First-principles data

Compound  Space group  Method  Result  measured
Hf3Ti2TaN6  P-6m2  r2SCAN meta-GGA  D_calc 11.54 g/cc; ΔE vs. competing phases 66 meV atom⁻¹; atomisation energy per atom 7.20 eV/atom; density of states at the Fermi level 0.44 per eV per atom  -
Pr23Os7Tl4  P63mc  DFT (PBEsol)  D_calc 9.29 g/cc; density of states at the Fermi level 0.95 per eV per atom  -
LiTi3N4  C2/m  r2SCAN meta-GGA  D_calc 4.61 g/cc; ΔE vs. competing phases -12 meV atom⁻¹; atomisation energy per atom 6.08 eV/atom; density of states at the Fermi level 0.20 per eV per atom  -
La2Ni2In  P4/mbm  r2SCAN meta-GGA  D_calc 7.52 g/cc; ΔE vs. competing phases 16 meV atom⁻¹; atomisation energy per atom 4.35 eV/atom; density of states at the Fermi level 0.68 per eV per atom  -
CdSb2I2  R-3m  r2SCAN+D4  D_calc 5.50 g/cc; ΔE vs. competing phases 41 meV atom⁻¹  -
Au  P-3  r2SCAN meta-GGA  D_calc 18.56 g/cc; ΔE vs. competing phases 19 meV atom⁻¹; atomisation energy per atom 3.40 eV/atom; density of states at the Fermi level 0.27 per eV per atom  Au (Fm-3m): density = 19.3 g/cm³ (pure), cohesive energy = 368.2 kJ/mol
LiTaWO6  R3  r2SCAN meta-GGA  D_calc 7.46 g/cc; ΔE vs. competing phases 16 meV atom⁻¹; atomisation energy per atom 6.49 eV/atom  -
perovskite YTiO3  Pnma  r2SCAN+U  D_calc 5.28 g/cc; ΔE vs. competing phases -42 meV atom⁻¹  -